Calculated properties

At the HSE06, on r2SCAN+rVV10's cells level, PbIn6I10 (P-31c) shows a derivative of the HSE06 energy gap with respect to the logarithm of the volume of 4.89 eV and a pressure coefficient of the HSE06 band gap of -275.6 meV per GPa.